DFT results

Formula; Space group; Case; Functional; Result
Mn2CrC2; Pnma; -; PBE; magnetic moment 0.0 μB/atom
Mo3Mg4O13; P-43m; NM calculation; PBE; "density 1.61 g/cm3; cohesive energy (E_coh) 5.54 eV atom⁻¹"